Relaxed structures from a DFT study of Zn on Hf's site near the interface of amorphous HfO2 on amorphous InGa3Zn2O8

They can include metastable forms and reference structures, such as a clean host or a free molecule. Learned potentials proposed many of the starting structures, and made any amorphous part.

A periodic cell (Ga30Hf39In10O160Zn21, charge +2), relaxed in HSE06:
260
Lattice="11 0 0 0 11 0 0 0 25.96" pbc="T T T"
O 8.002 1.096 0.017
Ga 0.755 4.919 0.181
O 6.165 8.688 0.315
O 0.55 1.307 0.406
O 4.358 5.873 0.623
Ga 1.825 9.335 0.648
O 4.281 0.054 0.658
Zn 4.645 1.978 0.86
O 0.362 8.187 0.883
O 3.472 8.493 0.945
O 10.162 5.95 1
In 9.709 2.344 1.109
O 1.745 5.509 1.68
Zn 7.232 1.078 1.804
O 7.075 5.636 1.8
Zn 6.912 7.661 1.891
In 9.881 9.718 1.923
Ga 4.687 9.749 1.958
O 1.145 10.381 2.037
Ga 1.365 1.307 2.138
O 3.041 2.107 2.071
Ga 0.51 6.809 2.291
O 0.438 2.969 2.442
In 3.512 6.685 2.435
O 8.757 7.936 2.409
O 9.273 0.709 2.485
O 5.814 2.226 2.473
O 8.704 3.582 2.536
Ga 8.865 5.497 2.514
O 6.414 10.46 2.554
Zn 2.571 3.872 2.66
Zn 6.003 4.175 2.852
O 5.193 7.947 2.935
O 1.815 7.895 3.061
O 4.208 4.825 3.388
O 3.655 10.329 3.423
Zn 4.219 1.283 3.532
O 10.56 5.779 3.526
Ga 1.86 9.713 3.72
Ga 0.141 4.064 3.909
O 10.234 9.559 4.039
O 1.222 0.748 4.107
Zn 8.213 2.744 4.235
O 8.188 6.018 4.271
Ga 6.828 10.538 4.316
In 10.157 0.583 4.594
O 1.844 4.187 4.561
In 8.976 7.933 4.55
O 6.625 3.67 4.838
Ga 5.425 7.822 4.759
O 3.391 6.763 4.901
O 7.052 8.827 4.901
O 8.069 0.824 5.04
O 10.094 3.008 5.048
O 3.738 2.146 5.155
Ga 3.427 4.929 5.177
O 1.699 9.27 5.529
O 5.697 0.226 5.613
Ga 7.244 5.223 5.583
O 5.873 6.379 5.757
In 2.014 1.383 5.966
Zn 5.192 2.907 6.106
Ga 2.716 7.899 6.126
O 4.518 8.606 6.319
O 9.77 7.911 6.466
O 10.928 0.363 6.593
Zn 0.089 9.321 6.681
Ga 7.17 0.651 6.85
Ga 10.521 3.461 6.83
O 4.129 4.466 6.831
Ga 4.673 10.346 6.879
O 1.185 2.777 7.24
O 8.044 5.125 7.235
O 10.639 5.226 7.205
O 3.059 0.07 7.326
O 6.436 2.243 7.446
Zn 5.682 7.246 7.43
Ga 9.21 6.584 7.608
O 2.04 7.42 7.739
O 8.481 10.668 7.745
O 9.317 2.437 7.752
O 6.032 10.509 8.116
Ga 9.958 0.712 8.193
O 7.453 7.584 8.216
Zn 0.958 5.875 8.348
O 0.49 9.773 8.648
In 7.759 3.548 8.662
Ga 4.244 4.657 8.75
Ga 7.559 9.357 8.799
O 4.571 6.643 8.885
Ga 2.263 10.356 8.854
Zn 1.798 2.657 9.001
Zn 5.465 1.6 9.101
O 3.814 2.861 9.145
O 10.244 6.865 9.233
Ga 2.894 7.394 9.446
O 6.065 4.614 9.481
O 3.553 9.191 9.492
O 2.419 5.448 9.612
O 1.97 0.782 9.934
Ga 10.789 8.683 10.005
O 9.908 0.946 10.052
O 7.164 2.044 10.074
O 8.998 9.275 10.117
In 6.358 6.613 10.154
O 6.432 8.906 10.354
O 8.875 4.159 10.475
O 4.82 0.629 10.603
O 1.42 7.849 10.606
O 1.138 3.14 10.735
Ga 9.566 5.87 10.704
Ga 4.845 9.834 10.743
Ga 8.305 0.934 11.005
Zn 0.506 0.431 11.111
In 3.363 1.961 11.175
O 8.142 6.865 11.154
Ga 1.874 4.775 11.413
Zn 7.271 3.484 11.57
Ga 7.956 8.822 11.642
O 3.574 3.985 11.691
O 0.004 5.327 11.691
O 5.124 6.665 11.831
O 0.134 9.595 11.851
In 10.303 3.139 12.014
O 7.678 10.684 12.189
O 4.538 9.344 12.435
O 8.382 2.092 12.495
Ga 4.748 5.056 12.518
Ga 1.175 8.038 12.494
O 0.04 1.288 12.805
O 2.141 6.322 12.831
O 2.886 0.939 12.916
O 6.262 4.143 12.986
Zn 5.735 8.008 13.191
O 1.322 3.734 13.304
O 7.625 8.253 13.333
O 10.626 7.405 13.397
Zn 10.446 10.413 13.478
Zn 3.445 10.196 13.674
O 9.753 4.186 13.808
Hf 0.282 5.524 13.865
Hf 7.457 0.804 14.087
Hf 1.604 1.955 14.057
O 2.128 8.624 14.065
O 4.33 5.257 14.363
Zn 8.961 7.49 14.499
O 5.786 2.051 14.702
Hf 3.195 6.929 14.704
O 8.966 10.691 14.723
Hf 5.765 4.037 15.049
O 4.953 7.926 14.962
O 0.554 10.763 15.098
O 8.516 2.13 15.35
O 6.132 10.622 15.262
O 3.084 2.483 15.43
O 1.69 5.671 15.383
O 7.359 5.051 15.63
O 10.102 5.951 15.604
O 3.299 10.594 15.585
O 0.442 2.193 15.718
Hf 9.169 4.089 15.798
Hf 9.977 0.846 16.124
Hf 4.607 1.025 16.058
O 8.006 7.935 16.125
Hf 1.591 9.463 16.226
Hf 6.192 8.849 16.398
O 2.769 7.709 16.587
O 0.016 8.1 16.753
Hf 1.85 3.05 17.066
O 5.444 3.969 17.067
O 10.96 4.111 17.055
Hf 0.683 6.185 17.089
O 5.563 7.107 17.54
O 10.102 10.366 17.512
O 5.898 1.196 17.592
O 8.498 4.235 17.736
Hf 9.134 8.5 17.732
O 3.475 1.928 17.823
Hf 6.904 5.526 17.845
O 9.538 1.768 17.93
O 4.952 9.603 17.945
O 7.474 9.686 17.882
O 2.178 4.822 18.008
O 2.036 10.115 18.017
Hf 3.797 7.904 18.41
O 1.059 1.921 18.532
O 8.287 6.849 18.702
Hf 5.235 2.831 18.82
Hf 10.106 3.58 18.923
O 10.771 5.749 18.944
O 1.704 7.39 18.872
Hf 6.287 10.915 19.142
Hf 9.967 0.308 19.318
Hf 2.551 0.676 19.271
O 6.238 4.624 19.506
O 3.871 6.283 19.64
O 10.146 8.601 19.623
O 6.835 2.035 19.806
O 4.512 0.931 19.913
Hf 1.76 5.549 19.932
O 3.267 9.127 20.087
O 8.207 10.749 20.09
O 0.735 10.785 20.242
O 8.904 4.506 20.301
Hf 1.131 8.748 20.275
O 0.696 3.897 20.413
Hf 9.469 6.506 20.45
O 9.859 2.006 20.454
O 4.184 3.501 20.474
O 5.969 9.8 20.956
O 2.304 1.724 21.076
Hf 7.455 3.377 21.178
O 0.416 6.921 21.21
Hf 4.649 5.384 21.307
O 8.043 7.753 21.337
Hf 0.469 2.231 21.616
O 2.601 5.793 21.777
Hf 7.816 9.649 21.755
Hf 4.254 9.097 21.892
Hf 4.086 2.095 22.049
O 6.571 5.003 22.048
O 5.253 7.272 22.038
O 2.039 8.717 22.247
O 9.762 10.232 22.403
O 4.053 0.036 22.497
O 6.081 2.276 22.489
O 9.126 5.809 22.472
O 8.533 2.977 22.883
O 4.106 4.088 22.947
Hf 7.236 6.69 22.981
Hf 1.47 6.883 23.117
O 9.407 0.342 23.217
O 0.756 0.936 23.218
O 0.305 3.453 23.199
O 7.99 0.254 23.355
Zn 0.791 10.023 23.457
O 7.252 8.757 23.601
Hf 9.548 4.428 23.924
O 0.096 8.268 23.959
O 4.344 9.021 24.011
O 3.168 1.829 24.122
Hf 7.044 2.188 24.305
O 3.025 6.557 24.377
O 0.227 5.868 24.55
O 5.791 6.083 24.515
O 5.925 0.405 24.641
Hf 3.893 10.955 24.569
Hf 1.193 2.22 24.7
O 8.414 6.4 24.771
Hf 4.038 4.571 24.862
O 2.034 10.215 25.05
O 8.022 3.778 25.172
Hf 7.318 10.014 25.168
Hf 4.584 7.534 25.343
O 5.4 3.143 25.427
Hf 9.995 7.493 25.403
O 2.234 3.915 25.47
O 10.594 3.531 25.598
Zn 7.028 5.26 25.879
O 9.071 9.321 25.925

A periodic cell (Ga30Hf39In10O160Zn21, charge +1, net moment 1 μB), relaxed in HSE06:
260
Lattice="11 0 0 0 11 0 0 0 25.96" pbc="T T T"
Ga 0.8 4.906 0.154
O 6.15 8.769 0.343
O 0.615 1.329 0.4
O 4.505 5.807 0.731
Ga 1.846 9.332 0.667
O 4.165 0.046 0.763
Zn 4.734 1.926 0.943
O 0.362 8.215 0.937
O 10.201 5.953 0.983
O 3.456 8.429 0.954
In 9.759 2.342 1.074
O 1.775 5.538 1.647
Zn 7.268 1.012 1.684
O 7.185 5.718 1.651
Zn 6.953 7.712 1.833
In 9.916 9.718 1.919
Ga 4.701 9.726 1.981
O 1.163 10.397 2.036
Ga 1.416 1.313 2.118
Zn 5.696 4.489 2.149
O 3.127 2.098 2.183
O 6.121 2.517 2.3
Ga 0.501 6.786 2.293
O 9.317 0.705 2.424
O 0.538 2.99 2.43
O 8.777 7.971 2.42
O 8.845 3.601 2.519
Ga 8.88 5.482 2.523
In 3.481 6.749 2.455
Zn 2.57 3.894 2.684
O 6.295 10.644 2.652
O 5.23 7.961 2.919
O 1.757 7.876 3.117
O 4.207 4.895 3.371
O 10.554 5.763 3.528
O 3.605 10.175 3.483
Zn 3.851 1.073 3.717
Zn 7.585 2.78 3.73
Ga 1.742 9.685 3.757
Ga 0.156 4.047 3.923
O 1.252 0.729 4.117
O 10.255 9.613 4.061
O 8.14 6.004 4.243
Ga 6.793 10.578 4.4
In 10.123 0.732 4.505
In 8.954 7.944 4.535
O 1.875 4.303 4.554
Ga 5.406 7.835 4.766
O 8.036 0.944 4.901
O 3.445 6.87 4.91
O 7.04 8.843 4.865
O 10.234 2.927 5.044
O 6.589 3.556 5.114
Ga 3.453 5.031 5.182
O 3.64 2.01 5.308
Ga 7.213 5.177 5.564
O 1.673 9.29 5.582
O 5.821 0.251 5.821
O 5.872 6.384 5.753
In 1.892 1.25 6.091
Zn 5.059 2.901 6.194
Ga 2.76 7.979 6.181
O 9.742 7.864 6.445
O 4.557 8.655 6.37
O 10.828 0.316 6.557
Zn 0.02 9.303 6.636
Ga 7.41 1.046 6.721
Ga 10.428 3.389 6.819
O 4.045 4.508 6.859
Ga 4.753 10.377 7.031
O 10.555 5.136 7.284
O 7.97 5.16 7.264
O 3.051 0.001 7.391
O 1.032 2.645 7.351
Zn 5.667 7.214 7.442
O 6.319 2.272 7.555
O 9.081 2.311 7.57
Ga 9.14 6.591 7.627
O 2.032 7.404 7.745
O 8.322 10.729 7.717
Ga 9.899 0.637 8.179
O 7.416 7.623 8.232
Zn 0.927 5.859 8.313
O 5.823 10.416 8.498
O 0.431 9.788 8.642
In 7.682 3.581 8.67
Ga 4.208 4.654 8.794
Ga 7.449 9.405 8.817
O 4.543 6.638 8.908
Ga 2.222 10.323 8.903
Zn 1.784 2.654 9.047
Zn 5.484 1.476 9.166
O 3.781 2.856 9.17
O 10.21 6.883 9.216
Ga 2.854 7.372 9.474
O 6.024 4.625 9.56
O 2.377 5.443 9.626
O 3.474 9.16 9.591
O 1.968 0.765 9.973
O 9.894 0.978 10.008
Ga 10.733 8.687 9.995
O 7.168 2.051 10.091
O 8.95 9.319 10.095
In 6.329 6.633 10.196
O 8.866 4.16 10.44
O 6.418 8.846 10.451
O 1.344 7.831 10.609
Ga 9.557 5.868 10.685
Ga 4.847 9.848 10.721
O 4.84 0.662 10.763
O 1.111 3.136 10.771
Ga 8.311 0.944 11.006
Zn 0.475 0.452 11.109
In 3.345 1.972 11.207
O 8.149 6.865 11.163
Ga 1.845 4.776 11.434
Zn 7.238 3.486 11.553
O 3.546 3.997 11.713
O 10.98 5.333 11.699
Ga 7.955 8.822 11.651
O 0.095 9.607 11.846
O 5.093 6.668 11.871
In 10.274 3.165 12.033
O 7.702 10.693 12.197
O 4.518 9.351 12.427
O 8.367 2.112 12.493
Ga 4.729 5.055 12.539
Ga 1.144 8.048 12.494
O 10.991 1.3 12.797
O 2.122 6.333 12.838
O 2.835 0.946 12.935
O 6.253 4.148 12.985
Zn 5.718 8.04 13.195
O 1.29 3.74 13.323
O 7.614 8.257 13.342
O 10.608 7.416 13.409
Zn 10.421 10.426 13.469
Zn 3.442 10.216 13.655
O 9.722 4.218 13.816
Hf 0.27 5.538 13.88
Hf 7.434 0.81 14.079
Hf 1.55 1.945 14.073
O 2.106 8.634 14.069
O 4.327 5.256 14.39
Zn 8.935 7.473 14.5
O 5.749 2.055 14.698
Hf 3.192 6.94 14.706
O 8.957 10.702 14.716
Hf 5.787 4.046 15.046
O 4.943 7.944 14.975
O 0.585 10.848 15.07
O 8.473 2.144 15.332
O 6.135 10.634 15.271
O 1.687 5.684 15.387
O 3.019 2.444 15.463
O 7.372 5.064 15.629
O 10.103 5.958 15.625
O 3.328 10.577 15.572
O 0.358 2.278 15.706
Hf 9.188 4.085 15.817
Hf 9.958 0.876 16.092
Hf 4.599 1.029 16.07
O 7.98 7.939 16.119
Hf 1.59 9.485 16.19
Hf 6.182 8.865 16.414
O 2.751 7.711 16.593
O 0.027 8.125 16.701
Hf 1.829 3.05 17.091
O 5.443 3.963 17.055
O 10.977 4.151 17.082
Hf 0.708 6.222 17.099
O 5.539 7.132 17.54
O 10.127 10.395 17.471
O 5.895 1.195 17.603
O 8.491 4.266 17.733
Hf 9.145 8.516 17.701
Hf 6.894 5.559 17.833
O 9.528 1.832 17.877
O 3.477 1.938 17.852
O 7.502 9.721 17.885
O 2.195 4.832 18.019
O 4.973 9.626 17.98
O 2.104 10.114 17.967
Hf 3.774 7.96 18.423
O 1.048 1.855 18.511
O 8.27 6.869 18.671
Hf 5.238 2.839 18.814
Hf 10.103 3.647 18.928
O 1.711 7.43 18.907
O 10.79 5.767 18.952
Hf 10.012 0.397 19.239
Hf 6.343 10.934 19.173
Hf 2.592 0.627 19.271
O 6.211 4.653 19.492
O 10.205 8.476 19.486
O 3.876 6.336 19.65
O 6.859 2.055 19.788
O 4.544 0.937 19.942
Hf 1.778 5.58 19.945
O 3.253 9.215 20.117
O 8.297 10.803 20.114
O 0.74 10.8 20.181
O 8.891 4.56 20.271
Hf 1.095 8.761 20.345
O 9.883 2.057 20.416
O 0.735 3.9 20.386
Hf 9.463 6.577 20.429
O 4.173 3.503 20.463
O 6.052 9.819 20.982
O 2.317 1.669 21.101
Hf 7.489 3.394 21.161
Hf 4.679 5.384 21.284
O 0.441 6.918 21.251
O 8.028 7.79 21.334
Hf 0.491 2.247 21.591
O 10.098 9.443 21.673
O 2.642 5.778 21.789
Hf 7.905 9.78 21.85
Hf 4.316 9.119 21.899
Hf 4.113 2.091 22.036
O 6.593 5.005 22.03
O 5.251 7.275 22.033
O 2.092 8.726 22.29
O 9.155 5.815 22.426
O 4.164 0.044 22.547
O 6.113 2.293 22.472
O 8.649 2.934 22.774
O 4.145 4.067 22.945
Hf 7.27 6.722 22.927
O 9.918 9.838 22.906
O 0.588 0.932 23.218
O 0.39 3.481 23.161
Hf 1.546 6.867 23.157
O 7.854 0.223 23.372
Zn 0.964 10.038 23.543
O 7.244 8.718 23.605
Hf 9.605 4.426 23.846
O 4.374 9.027 24.048
O 3.147 1.795 24.072
O 0.329 8.241 24.142
Hf 7.161 2.073 24.202
O 0.255 5.829 24.514
O 5.815 6.089 24.508
O 3.079 6.534 24.455
Hf 3.955 10.974 24.619
Hf 1.21 2.214 24.666
O 8.482 6.407 24.71
O 5.901 0.497 24.922
Hf 4.095 4.546 24.857
O 8.057 3.742 25.03
Hf 7.416 10.089 25.056
O 2.091 10.275 25.11
Hf 4.658 7.539 25.365
Hf 10.048 7.475 25.425
O 5.395 3.158 25.494
O 2.277 3.891 25.468
O 10.623 3.531 25.56
Zn 7.153 5.259 25.744
O 8.158 1.095 25.941
O 9.088 9.286 25.906

A periodic cell (Ga30Hf39In10O160Zn21, charge +1, net moment 1 μB), relaxed in HSE06:
260
Lattice="11 0 0 0 11 0 0 0 25.96" pbc="T T T"
O 8.091 1.03 0.009
O 9.03 9.267 0.013
O 5.153 3.623 0.223
Ga 0.673 4.94 0.21
O 6.172 8.711 0.218
O 0.554 1.362 0.427
Ga 1.748 9.397 0.618
O 4.33 0.107 0.703
O 4.242 6.069 0.747
O 0.327 8.191 0.903
O 10.052 5.981 1.001
O 3.398 8.588 0.972
Zn 4.626 1.991 1.082
In 9.66 2.322 1.108
O 7.069 5.834 1.569
Zn 7.221 0.776 1.719
O 1.627 5.553 1.71
Zn 5.394 4.836 1.862
Zn 6.885 7.862 1.882
In 9.881 9.734 1.98
Ga 4.565 9.779 2.032
O 1.058 10.412 2.024
Ga 1.317 1.33 2.197
O 2.999 2.097 2.222
Ga 0.364 6.826 2.323
O 0.349 2.986 2.445
O 8.572 3.639 2.38
O 9.206 0.701 2.493
Ga 8.726 5.53 2.501
O 8.751 7.982 2.461
O 6.414 10.189 2.538
In 3.301 6.817 2.558
O 5.883 1.852 2.671
Zn 2.466 3.894 2.666
O 5.102 7.916 2.958
O 1.611 7.93 3.168
O 4.118 4.855 3.309
Zn 7.22 2.95 3.517
O 10.414 5.762 3.529
O 3.507 10.325 3.46
Zn 4.178 1.219 3.748
Ga 1.652 9.768 3.788
Ga 0.041 4.063 3.934
O 1.118 0.745 4.131
O 10.232 9.627 4.111
O 8.01 6.05 4.218
Ga 6.724 10.462 4.328
O 1.76 4.281 4.531
In 9.992 0.752 4.615
In 8.918 7.955 4.577
Ga 5.385 7.722 4.765
O 3.332 6.722 4.886
O 6.968 8.764 4.96
O 7.972 0.584 5.143
O 10.139 2.951 5.082
O 6.568 3.565 5.122
O 3.591 2.275 5.224
Ga 3.392 4.86 5.168
O 5.486 0.245 5.471
Ga 7.206 5.17 5.587
O 1.66 9.285 5.596
O 5.815 6.318 5.818
In 1.899 1.385 6.003
Ga 2.662 7.874 6.114
Zn 5.099 2.885 6.225
O 4.453 8.561 6.303
O 9.72 7.928 6.479
O 10.876 0.405 6.622
Zn 0.011 9.379 6.662
Ga 7.132 0.594 6.841
Ga 10.486 3.475 6.824
Ga 4.599 10.321 6.792
O 4.031 4.482 6.874
O 8.046 5.132 7.24
O 10.638 5.248 7.176
O 3.031 0.09 7.327
O 1.149 2.809 7.29
Zn 5.671 7.289 7.436
O 6.382 2.154 7.508
Ga 9.212 6.571 7.609
O 2.037 7.388 7.744
O 9.31 2.476 7.808
O 8.46 10.722 7.878
O 6.031 10.387 7.954
Ga 9.945 0.762 8.235
Zn 0.968 5.844 8.33
O 7.449 7.567 8.251
In 7.723 3.546 8.648
O 0.495 9.769 8.651
Ga 4.218 4.683 8.765
Ga 7.572 9.345 8.803
O 4.575 6.666 8.913
Ga 2.258 10.363 8.851
Zn 1.798 2.667 9.019
Zn 5.455 1.607 9.127
O 3.811 2.874 9.171
O 10.253 6.856 9.232
Ga 2.892 7.4 9.436
O 6.053 4.62 9.474
O 3.545 9.197 9.5
O 2.425 5.442 9.618
O 1.985 0.788 9.943
Ga 10.81 8.671 9.995
O 9.928 0.981 10.1
O 7.158 2.065 10.112
In 6.382 6.617 10.139
O 9.03 9.259 10.144
O 6.453 8.935 10.354
O 8.888 4.163 10.486
O 4.823 0.61 10.59
O 1.429 7.844 10.607
Ga 9.58 5.873 10.706
Ga 4.845 9.818 10.743
O 1.168 3.14 10.768
Ga 8.307 0.945 11.012
Zn 0.531 0.447 11.128
In 3.384 1.976 11.166
O 8.152 6.86 11.171
Ga 1.901 4.788 11.423
Zn 7.3 3.496 11.582
Ga 7.979 8.823 11.646
O 3.605 4.005 11.695
O 0.033 5.343 11.687
O 5.177 6.686 11.844
O 0.195 9.619 11.859
In 10.322 3.142 11.999
O 7.681 10.693 12.195
O 4.562 9.342 12.443
O 8.411 2.094 12.509
Ga 4.776 5.08 12.516
Ga 1.218 8.062 12.495
O 0.097 1.322 12.833
O 2.181 6.357 12.83
O 2.955 0.972 12.925
O 6.273 4.14 12.989
Zn 5.774 8.021 13.215
O 1.386 3.784 13.315
O 7.662 8.269 13.342
O 10.662 7.437 13.39
Zn 10.511 10.414 13.478
Zn 3.493 10.224 13.68
O 9.798 4.204 13.788
Hf 0.318 5.556 13.853
Hf 1.676 2.006 14.048
Hf 7.501 0.802 14.082
O 2.175 8.648 14.079
O 4.36 5.287 14.362
Zn 8.994 7.511 14.505
O 5.837 2.046 14.705
Hf 3.238 6.962 14.717
O 9.021 10.693 14.703
Hf 5.77 4.035 15.041
O 4.996 7.957 14.99
O 0.62 10.77 15.083
O 8.577 2.143 15.314
O 6.188 10.63 15.303
O 3.166 2.52 15.446
O 1.728 5.71 15.368
O 7.369 5.055 15.607
O 10.123 5.984 15.586
O 3.375 10.613 15.587
O 0.542 2.192 15.719
Hf 9.197 4.111 15.767
Hf 10.047 0.868 16.071
Hf 4.676 1.036 16.081
O 8.013 7.955 16.127
Hf 1.651 9.492 16.231
Hf 6.216 8.864 16.453
O 2.808 7.725 16.617
O 0.07 8.132 16.713
O 0.027 4.139 16.993
Hf 1.918 3.074 17.071
O 5.47 3.945 17.057
Hf 0.734 6.226 17.07
O 10.172 10.398 17.472
O 5.942 1.175 17.636
O 5.564 7.113 17.564
O 8.551 4.268 17.691
Hf 9.188 8.525 17.709
O 9.603 1.833 17.845
Hf 6.936 5.543 17.809
O 3.53 1.955 17.861
O 7.544 9.722 17.924
O 2.225 4.865 18.001
O 5.024 9.603 18.043
O 2.163 10.178 17.99
O 1.11 1.928 18.528
Hf 3.81 7.954 18.471
O 8.3 6.86 18.654
Hf 5.293 2.823 18.824
Hf 10.178 3.642 18.864
O 10.818 5.772 18.887
O 1.745 7.472 18.929
Hf 10.077 0.419 19.233
Hf 6.406 10.925 19.226
Hf 2.618 0.684 19.302
O 6.331 4.588 19.457
O 10.202 8.483 19.511
O 3.895 6.306 19.703
O 6.92 2.023 19.795
Hf 1.807 5.622 19.93
O 4.573 0.948 19.968
O 8.402 10.788 20.137
O 8.951 4.541 20.214
O 3.296 9.193 20.176
O 0.787 10.819 20.189
O 9.959 2.084 20.369
O 0.759 3.959 20.372
Hf 9.49 6.542 20.392
Hf 1.064 8.785 20.396
O 4.283 3.522 20.52
O 2.327 1.755 21.147
Hf 7.51 3.444 21.094
O 6.176 9.856 21.064
O 0.464 6.857 21.182
O 8.105 7.763 21.329
Hf 4.636 5.404 21.394
Hf 0.49 2.372 21.62
O 2.611 5.761 21.847
Hf 8.153 9.712 21.845
Hf 4.414 9.176 21.895
O 10.385 9.595 21.932
O 6.576 5 22.029
O 5.288 7.29 22.041
Hf 4.149 2.119 22.076
O 2.034 8.698 22.321
O 9.122 5.75 22.383
O 4.101 0.091 22.537
O 6.203 2.261 22.45
O 8.787 2.903 22.658
Hf 7.269 6.707 22.926
O 4.179 4.052 23.049
Hf 1.446 6.88 23.107
O 0.526 1.054 23.239
O 0.421 3.6 23.203
Zn 0.923 10.198 23.325
O 8.255 0.075 23.392
O 10.372 7.915 23.39
O 7.327 8.702 23.567
Hf 9.569 4.438 23.844
Hf 7.442 1.874 23.984
O 4.371 9.078 24.012
O 3.161 1.853 24.163
O 0.324 8.509 24.296
O 3.007 6.57 24.419
O 5.729 6.11 24.548
Hf 3.958 0.013 24.626
O 5.98 0.498 24.645
O 0.219 5.926 24.601
Hf 1.188 2.258 24.727
O 8.418 6.272 24.701
O 7.942 3.634 24.893
Hf 3.943 4.684 24.921
O 2.056 10.326 25.048
Hf 7.393 10.023 25.06
Hf 4.602 7.615 25.375
O 2.167 3.959 25.516
Hf 9.911 7.46 25.45
O 10.52 3.553 25.582
Zn 7.072 5.134 25.712
